Simulation summary

Q: What does PBEsol give for Si: the Si(001) surface with 1 C and 2 O added, structure 87b60c?
A: The E_rel (start = 0) is 0.68 eV.

Q: What does r2SCAN meta-GGA give for HfO2: monoclinic HfO2 with 1 Ti added, and 1 Hf and 1 O removed, structure 601279?
A: The E_rel (start = 0) is -0.20 eV.